Simulation summary

reaction Ru(C2H5)Cp(CO)2* → Ru(C2H4)Cp(CO)2* + H* on Ru(0001) precovered with 3.1 C2H5 per nm², in-plane cell area 1.59 nm² by rev-vdW-DF2 (remark: this method missed its lab check on clean surfaces' barriers; the barrier may be too high, as the path starts above the reactants' lowest state) => activation barrier from the adsorbed reactant 1.15 eV, energy of the transition state relative to the gas-phase reactant -1.58 eV, energy of the transition state less that on the clean surface, both relative to the gas 0.53 eV
reaction AlH(iPr-amd)* → AlH* + iPr-amd* on Al/Ni-terminated NiAl(110), iPr-amd: N,N'-diisopropylacetamidinate by r2SCAN+rVV10//rev-vdW-DF2 (remark: the same calculation in rev-vdW-DF2 missed its lab check; the saddle has no imaginary mode on a rigid slab) => activation barrier from the adsorbed reactant 2.11 eV
reaction SiC* → C* + Si* on Co/Si-terminated CoSi(100) by RPBE//rev-vdW-DF2 => activation barrier from the adsorbed reactant 0.90 eV
CH3C(C)(CH2)NH2* → CH3C(CH2)NH2* + C* on the Mo/N-terminated β-Mo2N(001) surface by RPBE//rev-vdW-DF2 => activation barrier from the adsorbed reactant 0.85 eV
elementary step SiHCH3* + * → SiCH3* + H* on CoSi2(111) with Si termination by optB88-vdW//rev-vdW-DF2 (remark: the same calculation in rev-vdW-DF2 missed its lab check; the barrier may be too low, as DFT didn't follow the whole path) => activation barrier from the adsorbed reactant 0.84 eV
elementary step cyclo[CH2CH2CH2CHCH]* ⟶ cyclo[CH2CH2CHCHCH]* + H* on the Ru/Si-terminated (110) facet of RuSi in the CsCl structure by rev-vdW-DF2 (remark: this method missed its lab check) => activation barrier from the adsorbed reactant 0.95 eV, energy of the transition state relative to the gas-phase reactant -0.11 eV
the reaction Ta(N(CH3)2)(NH)* → Ta(HN(CH3)2)N* on N-terminated ε-TaN(10-11) by rev-vdW-DF2 (remark: this method missed its lab check) => activation barrier from the adsorbed reactant 1.65 eV
reaction NbCp(CO)2* → NbCp(CO)* + CO* on Si-terminated NbSi2(10-12) by RPBE//rev-vdW-DF2 (remark: the surface itself rearranges) => activation barrier from the adsorbed reactant 0.51 eV
reaction Ti(CH3)(Cp)* → Ti(CH3)* + (Cp)* on Al-terminated Al3Ti(110) by RPBE//rev-vdW-DF2 (remark: the saddle has no imaginary mode on a rigid slab; a much lower path may exist; DFT didn't follow the whole path) => activation barrier from the adsorbed reactant 1.62 eV
surface reaction CH2NH_ads → CHNH_ads + H_ads on single-crystal Cu(111) by RPBE//rev-vdW-DF2 => activation barrier from the adsorbed reactant 1.39 eV, energy of the transition state relative to the gas-phase reactant 1.21 eV
the reaction Ti(NH3)F* → Ti(NH2)F* + H* on N/Ti-terminated TiN(100) by rev-vdW-DF2 (remark: this method missed its lab check) => activation barrier from the adsorbed reactant 0.45 eV
reaction Al(iPr-amd)Cl2* → Al(iPr-amd)Cl* + Cl* on Al-terminated θ-CuAl2(001), iPr-amd: N,N'-diisopropylacetamidinate by optB88-vdW//rev-vdW-DF2 (remark: the same calculation in rev-vdW-DF2 missed its lab check) => activation barrier from the adsorbed reactant 0.27 eV, energy of the transition state relative to the gas-phase reactant -1.11 eV
reaction Rh(CH3C(O)CHC(CH2)O)(cod)* → Rh(cod)* + CH3C(O)CHC(CH2)O* on Rh(111), cod: 1,5-cyclooctadiene by RPBE//rev-vdW-DF2 => activation barrier from the adsorbed reactant 0.10 eV
the reaction C2H2* → 2 CH* on Al/Co-terminated CoAl(110) by optB88-vdW//rev-vdW-DF2 (remark: the same calculation in rev-vdW-DF2 missed its lab check) => activation barrier from the adsorbed reactant 1.58 eV, energy of the transition state relative to the gas-phase reactant -1.32 eV
surface reaction CH2C(CH2)OH_ads → CH2C(CH2)O_ads + H_ads on single-crystal Ir(111) by rev-vdW-DF2 (remark: this method missed its lab check) => activation barrier from the adsorbed reactant 0.41 eV
the reaction cyclo[CCHCH(O)CHCHCH]* → cyclo[CCCH(O)CHCHCH]* + H* on Mo(321) by optB88-vdW//rev-vdW-DF2 (remark: the same calculation in rev-vdW-DF2 missed its lab check) => activation barrier from the adsorbed reactant 0.28 eV
surface reaction SiFN(CH3)2(a) → N(CH3)2(a) + SiF(a) on Si-terminated MnP-structured RhSi(011) (axes b < a < c) by r2SCAN+rVV10//rev-vdW-DF2 (remark: the same calculation in rev-vdW-DF2 missed its lab check; the top lies below the separated reactants or products) => activation barrier from the adsorbed reactant 0.70 eV
reaction cyclo[CCCCHCH]* → CCHCHCC* on Sc/Si-terminated ScSi(010) (axes c < a < b) by optB88-vdW//rev-vdW-DF2 (remark: the same calculation in rev-vdW-DF2 missed its lab check) => activation barrier from the adsorbed reactant 1.02 eV
CH3NCH* fragmentation step giving CH3N* + CH* on an Al3Sc(111) slab with an Al/Sc mixed termination by r2SCAN+rVV10//rev-vdW-DF2 (remark: the same calculation in rev-vdW-DF2 missed its lab check) => activation barrier from the adsorbed reactant 0.77 eV
reaction SiO* → O* + Si* on Si-terminated hexagonal MoSi2(10-11) by optB88-vdW//rev-vdW-DF2 (remark: the same calculation in rev-vdW-DF2 missed its lab check) => activation barrier from the adsorbed reactant 0.46 eV, energy of the transition state relative to the gas-phase reactant -2.16 eV
elementary step C2H6* + * → C2H5* + H* on NiSi2(111) with Si termination by r2SCAN+rVV10//rev-vdW-DF2 (remark: the same calculation in rev-vdW-DF2 missed its lab check) => activation barrier from the adsorbed reactant 1.48 eV, energy of the transition state relative to the gas-phase reactant 1.27 eV
the reaction Ti(CH2)Cl3* → TiCl3* + CH2* on Si-terminated C49-TiSi2(021) (axes a < c < b) by rev-vdW-DF2 (remark: this method missed its lab check) => activation barrier from the adsorbed reactant 0.46 eV
CCHCC* fragmentation step giving CHC* + C2* on an IrAl(110) slab with an Al/Ir mixed termination by RPBE//rev-vdW-DF2 => activation barrier from the adsorbed reactant 1.24 eV
reaction CCHCHCHC* → CHCHCHC* + C* on Si-terminated ZrSi2(021) (axes c < a < b) by optB88-vdW//rev-vdW-DF2 (remark: the same calculation in rev-vdW-DF2 missed its lab check) => activation barrier from the adsorbed reactant 0.89 eV
surface reaction CH3C(C)CH_ads → CH3C(C)C_ads + H_ads on single-crystal Ni(111) by RPBE//rev-vdW-DF2 => activation barrier from the adsorbed reactant 0.84 eV
the reaction Si(CH3)(OH)* → CH3* + SiOH* on W(110) by rev-vdW-DF2 (remark: this method missed its lab check) => activation barrier from the adsorbed reactant 0.58 eV
SiHCH3* fragmentation step giving CH3* + SiH* on a NiSi(111) slab with an Ni/Si mixed termination by rev-vdW-DF2 (remark: this method missed its lab check) => activation barrier from the adsorbed reactant 0.93 eV
reaction Ir(Me-amd)(CO)* → Ir(CO)* + Me-amd* on Si-terminated IrSi(011) (axes b < a < c), Me-amd: N,N'-dimethylacetamidinate by r2SCAN+rVV10//rev-vdW-DF2 (remark: the same calculation in rev-vdW-DF2 missed its lab check) => activation barrier from the adsorbed reactant 0.63 eV
reaction Ni(tmeda)Cl* → NiCl* + tmeda* on Ni-terminated δ-Ni2Si(100) (axes b < a < c), tmeda: tetramethylethylenediamine by RPBE//rev-vdW-DF2 (remark: the barrier may be far too high, as the path may not begin at the reactant's lowest pose) => activation barrier from the adsorbed reactant 0.37 eV
the reaction BCl3* → BCl2* + Cl* on Co(0001) by rev-vdW-DF2 (remark: this method missed its lab check) => activation barrier from the adsorbed reactant 0.05 eV, energy of the transition state relative to the gas-phase reactant -1.24 eV
elementary step SiF2* + * → SiF* + F* on Mo5Si3(110) with Si termination by r2SCAN+rVV10//rev-vdW-DF2 (remark: the same calculation in rev-vdW-DF2 missed its lab check) => activation barrier from the adsorbed reactant 1.03 eV, energy of the transition state relative to the gas-phase reactant -1.57 eV
AlH3Cl* dissociation to AlH2Cl* + H* on the RhAl(110) surface exposing both Al and Rh by rev-vdW-DF2 (remark: this method missed its lab check) => activation barrier from the adsorbed reactant 0.06 eV